{"compound": "the fourth transition state in the aqueous cleavage of the Si-N bond of Si(CH2SiH3)(OH)2-NHSiH3 (a cluster model of SiCN) by F⁻ with NH4⁺", "system": "3 further explicit waters, etchant at 1 mol/L, its parts already together, associative path; at this point: Si-N breaks", "method": "B3LYP-D4/C-PCM", "d(Si–N) for the bond to the leaving group [Å]": 2.371, "magnitude of the imaginary vibrational frequency [cm-1]": 123}
{"compound": "gas-phase protolysis Si(CH3)2(N(CH3)2)(NH2) + NH3 → Si(CH3)(N(CH3)2)(NH2)2 + CH4", "method": "ωB97X-D3(BJ)", "Si-N bond length in the first product (bond formed by the reaction) [Å]": 1.72, "Mayer's bond order for the new silicon-nitrogen bond in the first-listed product": 1.20, "Si Hirshfeld charge (first product) [e]": 0.45, "H-C bond length in the second product (bond formed by the reaction) [Å]": 1.10, "Mayer bond order of the new H-C bond in the second product": 1.00}
{"compound": "transition state of the first step of aqueous silicon–nitrogen bond cleavage by H2F3⁻ in the silicon nitride model compound Si(NHSiH3)(OH)2–NHSiH3", "system": "3 further explicit waters, etchant at 1 mol/L, associative path; at this point: Si-F forms and H transfer", "method": "B3LYP-D4/C-PCM", "d(Si–N) for the bond to the leaving group [Å]": 1.884, "magnitude of the imaginary vibrational frequency [cm-1]": 96, "Si···F distance for the bond being formed [Å]": 2.436, "angle of the bond being formed to the leaving-group bond [degrees]": 174}
{"compound": "Si(NH2)2(OH)-NHSiH3 cluster model of silicon nitride at the third transition state of Si–N cleavage by H3PO4(aq)", "system": "3 further explicit waters, etchant at 1 mol/L, associative path; at this point: Si-O forms", "method": "B3LYP-D4/C-PCM", "d(Si–N) for the bond to the leaving group [Å]": 1.761, "magnitude of the imaginary vibrational frequency [cm-1]": 158, "Si···O distance for the bond being formed [Å]": 2.273, "angle of the bond being formed to the leaving-group bond [degrees]": 167}
{"compound": "second intermediate in the NH3-assisted hydrolysis of the Si–N bond of Si(OH)3-NHSi(OH)3 (silicon nitride cluster model) in aqueous solution", "system": "3 further explicit waters, etchant at 1 mol/L, associative path; at this point: adduct", "method": "B3LYP-D4/C-PCM", "d(Si–N) for the bond to the leaving group [Å]": 2.071}
{"compound": "second intermediate in the aqueous cleavage of the Si-N bond of Si(SiH3)2(NH2)-NHSiH3 (a cluster model of silicon-rich nitride) by HF2⁻", "system": "3 further explicit waters, etchant at 1 mol/L, associative path; at this point: adduct", "method": "B3LYP-D4/C-PCM", "d(Si–N) for the bond to the leaving group [Å]": 1.862}
{"compound": "intermediate INT1 of aqueous-phase Si–N bond scission by H2F3⁻ in the Si3N4 model cluster Si(NH2)(OH)2-N(SiH3)2", "system": "3 further explicit waters, etchant at 1 mol/L, associative path; at this point: adduct", "method": "B3LYP-D4/C-PCM", "d(Si–N) for the bond to the leaving group [Å]": 1.751, "Si–F bond distance (new bond) [Å]": 1.733, "∠(new bond, bond to LG) [degrees]": 92}
{"compound": "transition state of the gas-phase ligand exchange Al(N(CH3)2)3 + Si2H6 → AlH(N(CH3)2)2 + CH3N(CH3)SiH2SiH3", "system": "singlet path", "method": "ωB97X-D3(BJ)", "incipient Si–N bond distance [Å]": 2.25, "Mayer bond order of the forming Si-N bond": 0.35}